When CsTl2NpBr8 (P2/m) is calculated with r²SCAN+rVV10, the nearest neighbours (Np–Br) is 2.75 Å, the nearest neighbours (Tl–Br) is 3.03 Å and the nearest neighbours (Cs–Br) is 3.59 Å.

When orthorhombic NiW$_{3}$B$_{3}$ (#63) is calculated with r²SCAN, the nearest neighbours (B–B) is 1.87 Å, the nearest neighbours (Ni–B) is 2.08 Å and the nearest neighbours (W–B) is 2.30 Å.